First-principles data

[DFT (PBEsol)] U2Ni9Al (Immm, orthorhombic) (remark: the magnetic order is undecided): maximum local magnetic moment = 0.96 Bohr magnetons, μ_0M = 0.00 T, magnitude of the spin polarization at the Fermi level = 0.00 %, energetic preference for ferromagnetism over the lowest-lying alternative ordering = -2 meV per magnetic atom